Calculated properties

Q: What does r²SCAN+rVV10 give for the reaction Ge-Se + H2 → Ge-H + H-Se of one molecule with one Ge-Se bond in vitreous GeSe2 (one 2.4-Å bond, selected as giving a low product energy, whose attacked Ge carries 4 Se and whose leaving Se carries 2 Ge set at 79° to the bond, molecule beside it prior to reaction) (remark: a learned potential made the glass)?
A: The atoms-in-molecules (AIM) charge on the Ge undergoing attack is 0.98 e, the net atomic charge of the leaving Se from Bader analysis is -0.51 e, the Bader charge of the molecule's attacking hydrogen is -0.04 e and the Bader effective charge of the H atom that undergoes transfer is 0.01 e.